formula & space group & functional & volume [Å3/atom] \\
\hline
PtFrSb & P2$_1$/c, #14 & r²SCAN+rVV10 & 34.9 \\
Ag3RhF6 & Fmmm & r2SCAN & 15.1 \\
NaCsSbCl$_6$ & P312, #149 & r²SCAN+rVV10 & 34.6 \\
V$_2$MnTe$_6$ & C2/m, #12 & r²SCAN+rVV10 & 26.1 \\
NaTlB$_2$F$_8$ & P$\bar{3}$, #147 & r2SCAN & 14.9 \\
Al$_2$CuSc$_3$ & P4/mmm, #123 & r2SCAN & 18.6 \\
CuCa$_3$Sr & P2$_1$/m, #11 & r2SCAN & 38.8 \\
HgTlNa$_2$F$_8$ & P$\bar{1}$, #2 & r2SCAN & 13.4 \\
CsCrS$_2$O$_8$ & P$\bar{3}$, #147 & r²SCAN+U & 15.0 \\
Ni$_2$HfYP$_2$ & P6$_3$/mmc, #194 & r2SCAN & 15.6 \\
BiLa$_6$Se$_3$S$_2$ & C2/m, #12 & r²SCAN+rVV10 & 28.5 \\
Ti$_3$Sb$_2$ & Pnma, #62 & r2SCAN & 20.1 \\